Calculated properties

triclinic C$_{9}$H$_{11}$O$_{3}$N in P1 by HSE06 hybrid DFT → computed bandgap 4.6 eV